Compound & Case & Theory & Remark & Quadrupole coupling C_Q of ¹¹⁵In [MHz] \\
\hline
amorphous InGaZnO4 & In atom (bonded to 5 O and 1 H; to 6 O without the defect; 2.28 Å from the defect) at an O vacancy holding one H (charge +1; as H on metal; the missing O was bonded to 1 In, 2 Ga and 1 Zn; nearest metals Ga at 1.8 Å, Zn at 2.1 Å, In at 2.3 Å, Ga at 2.3 Å and Ga at 3.4 Å) & LAK on r2SCAN geometries & such values missed their lab check, which had only other elements; a learned potential made the glass; the sign means little, as η is near 1 & 250 \\